First-principles data

- Mo<sub>7</sub>Ti [P4/mmm]: PET-OMat-S (machine-learned potential) E<sub>f</sub> -0.1 eV atom⁻¹
- CdMgS<sub>4</sub>Zn<sub>2</sub> [I-42m], uniaxially strained by -1.5% along [110]: PET-OMAD-S+D3(BJ) (machine-learned potential) strain energy 1.050 meV atom⁻¹, applied uniaxial stress (σ > 0 for tension) -1.073 GPa
- MgSe<sub>2</sub>Zn [P-4m2], +2.25% biaxial strain in (001), no Poisson relaxation: WC calculated min. direct gap 1.607 eV
- AuCoNa<sub>2</sub>O<sub>4</sub> [Cm], -0.75% biaxial strain parallel to (100): HSE net spin moment 0.0 μ_B/atom
- bismuth tetratitanate [C2/m], uniaxially strained by +1% along [010]: HSE calculated E<sub>gap</sub> 3.6 eV; vs measured: unstrained Bi2Ti4O11 (monoclinic, C2/c): optical gap = 3.24 eV (powder, UV-Vis diffuse reflectance)
- AgGa<sub>6</sub>La [P4/mmm]: r²SCAN E<sub>f</sub> -0.4 eV atom⁻¹
- strontium indate [P2<sub>1</sub>/m]: GGA-PBEsol maximum zone-centre vibrational frequency of the computational cell 567.9 cm-1
- MgO<sub>4</sub>Zn<sub>3</sub> [P-43m], uniaxially strained by -4.5% along [001]: r²SCAN cell volume per atom 12 Å^3/atom
- Cd<sub>8</sub>Se<sub>3</sub>Te<sub>5</sub> [P3m1]: GGA-PBEsol (remark: without LO-TO splitting) highest optical phonon frequency at Γ 190 cm-1
- Mg3HgSe4 [R-3m]: HSE calculated E<sub>gap</sub> 0.9 eV
- O<sub>8</sub>PdSrV<sub>2</sub> [P-3]: LC-ωPBE calculated min. direct gap 9.020 eV
- Ag<sub>2</sub>InZn [R3m]: HSEsol electronic density of states near the Fermi level (within about 0.2 eV) 0.251 states/eV per atom, average electron speed at the Fermi level 13.01 10⁵ m/s